Computed values

Mg$_2$CdZnSe$_3$S (Cm, #8) | PBEsol | mean electron effective mass 0.15 m_e
Sr$_2$TiO$_3$F$_2$ (P4/nmm, #129) | PBEsol | mean electron effective mass 0.82 m_e
PbCdSn2S4 (C2/m) | LDA (remark: doubtful: the gap is so narrow that the bands may be inverted) | mean electron effective mass 0.22 m_e
MgCdSnSeS$_2$ (Cm, #8) | PBEsol (remark: doubtful) | mean electron effective mass 0.26 m_e
ordered Cd0.25Mg0.75Te0.25S0.25Se0.5 (Amm2, orthorhombic) | PBEsol | mean electron effective mass 0.17 m_e
K2CaH3F (Immm) | PBEsol+D4 | mean electron effective mass 0.74 m_e
LiLu$_2$O$_3$H (Immm, #71) | r²SCAN | mean electron effective mass 0.44 m_e
SnGe$_3$Si$_6$ (Imm2, #44) | BEEF-vdW (remark: doubtful: the gap is so narrow that the bands may be inverted) | mean electron effective mass 0.28 m_e
ZrSn$_2$O$_6$ (P$\bar{3}$1m, #162) | PBEsol | mean electron effective mass 0.38 m_e
SrCa3TeS3 (Amm2) | PBEsol (remark: doubtful) | mean electron effective mass 0.37 m_e
Cd$_2$Zn$_2$SeTe$_3$ (P$\bar{4}$m2, #115) | r²SCAN | mean electron effective mass 0.10 m_e
Rb$_2$TaNbS$_6$ (Imm2, #44) | TM | mean electron effective mass 0.73 m_e
GdSH (P6$_3$/mmc, #194) | MVS | mean electron effective mass 0.49 m_e
TiHfS$_3$Se (P3m1, #156) | MS2 (remark: doubtful: the gap is so narrow that the bands may be inverted) | mean electron effective mass 0.70 m_e
ScHOSe (P21/m) | PBEsol | mean electron effective mass 1.16 m_e
RbSrRhF$_6$ (P312, #149) | AM05 (remark: doubtful) | mean electron effective mass 4.40 m_e
Ga$_3$BP$_4$ (R3m, #160) | r²SCAN+D4 | mean electron effective mass 0.24 m_e
Ba2BO3Cl (P-3m1) | TM | mean electron effective mass 0.60 m_e
Sr4ZnCdAs4 (Cm) | PBEsol | mean electron effective mass 0.10 m_e
AlB$_4$N$_5$ (I$\bar{4}$m2, #119) | LAK | mean electron effective mass 0.51 m_e
CsScCdF$_6$ (P312, #149) | r²SCAN | mean electron effective mass 0.68 m_e
FrCsAt$_2$ (P4/mmm, #123) | r²SCAN+rVV10+SOC | mean electron effective mass 0.20 m_e
CaB$_2$TiO$_6$ (R$\bar{3}$c, #167) | HISS+SOC (remark: doubtful) | mean electron effective mass 3.67 m_e
ZnTl2Se4 (I-4) | TASK | mean electron effective mass 0.15 m_e
MgZn$_6$Se$_5$Te$_2$ (R3m, #160) | PBEsol (remark: doubtful: the gap is so narrow that the bands may be inverted) | mean electron effective mass 0.08 m_e
Fr2Li3Br5 (C2/m) | r²SCAN | mean electron effective mass 0.35 m_e
In$_2$Ga$_2$AlAs$_5$ (I$\bar{4}$m2, #119) | PBEsol (remark: doubtful: the gap is so narrow that the bands may be inverted) | mean electron effective mass 0.02 m_e
MgScGaS$_4$ (Imma, #74) | r²SCAN | mean electron effective mass 0.25 m_e
CsAgPtF$_6$ (P312, #149) | r²SCAN-L (remark: doubtful) | mean electron effective mass 3.81 m_e
BaSrNBr (R3m, #160) | LDA | mean electron effective mass 0.62 m_e
RbKBaSnI6 (R3) | AM05 | mean electron effective mass 0.75 m_e
Ca$_2$TeH$_2$ (I4/mmm, #139) | LDA | mean electron effective mass 0.41 m_e